reaction Ni(CH3C(O)CHC(CH2)O)(acac)* → Ni(acac)* + CH3C(O)CHC(CH2)O* on Si-terminated NiSi2(111), acac: acetylacetonate
functional: rev-vdW-DF2
remark: the barrier may be too low, as DFT didn't follow the whole path; the barrier may be far too high, as the path may not begin at the reactant's lowest pose
breaking Ni-O bond distance at the TS: 2.24 angstrom
imaginary frequency of the transition state (magnitude, rigid slab): 98 1/cm
Bader charge on the adsorbate in the transition state (net): -1.91 e
ZPE(TS) − ZPE(reactant state): -0.03 eV